Computed values

When the recoil ejection of HfBr2 from the surface of non-crystalline HfO2 bearing 6.7 OH nm⁻², then with Br in place of OH at 6.7 nm⁻² (11.31 eV recoil of HfBr2 as a whole along the outward surface normal, with 2 Hf-O and 1 Hf-Br bonds to the surface and Hf 2.07 Å below the highest atom, 1.19 nm² cell, 0 K, single trajectory) is calculated with r2SCAN molecular dynamics (remark: may be off, as the trajectory didn't conserve energy well; a learned potential made the glass), the change in potential energy ΔU at t = 191.23 fs is 6.37 eV, the change in potential energy ΔU at t = 227.13 fs is 6.53 eV, the change in potential energy ΔU at t = 262.97 fs is 7.00 eV, the change in potential energy ΔU at t = 307.73 fs is 7.33 eV and the change in potential energy ΔU at t = 363.93 fs is 7.38 eV.
When one impact of a neutral 25 eV Kr atom on SiO2 (amorphous, 1.4 free OH/nm²) (incident along the normal, aimed at a point 0.1 Å from the highest Si atom, on a line that passes 1.28 Å from O at the top and 1.96 Å from H 0.1 Å above the top, slab at 0 K, depths below the host's highest atom, negative above it) is calculated with r2SCAN molecular dynamics (remark: the total energy wasn't well conserved; one trajectory, not a mean; a learned potential made the glass), the change in potential energy ΔU at t = 1.3 fs is -0.02 eV, the change in potential energy ΔU at t = 10.3 fs is 0.16 eV, the change in potential energy ΔU at t = 19.3 fs is 1.53 eV, the change in potential energy ΔU at t = 28.3 fs is 4.76 eV, the change in potential energy ΔU at t = 40.3 fs is 10.77 eV and the change in potential energy ΔU at t = 80.8 fs is 13.01 eV.
We ran r2SCAN molecular dynamics on the recoil ejection of CuCl from the surface of initially bare Cu(100), then modified (added Cl: 1.0 per nm²) (kick along the outward normal to the group CuCl as a whole with ligands that it shared with its neighbours, which has 8 Cu-Cu and 3 Cl-Cu bonds to the surface and whose Cu lies 1.67 Å below the highest atom, 1.01 nm² cell at 0 K, one trajectory after a recoil of 5.193 eV) and found that its change in potential energy ΔU at t = 186.65 fs is 4.19 eV.
We ran r2SCAN molecular dynamics on one impact of a neutral 25 eV Cl atom on chlorine-terminated silicon (100) in the 2×1 reconstruction (one Cl at each end of every dimer) (incident at 0° to the surface normal, trajectory 1.91 Å and 0.14 Å from two Si atoms at 1.2 Å and 2.5 Å below the top respectively, 0 K slab, depth zero at the host's highest atom and increasing inward) (remark: one trajectory, not a mean) and found that its change in potential energy ΔU at t = 33.3 fs is -0.58 eV, its change in potential energy ΔU at t = 38.6 fs is -0.53 eV, its change in potential energy ΔU at t = 51.7 fs is 11.09 eV, its change in potential energy ΔU at t = 90.5 fs is 12.66 eV, its change in potential energy ΔU at t = 257.4 fs is 11.73 eV and its change in potential energy ΔU at t = 383.4 fs is 8.18 eV.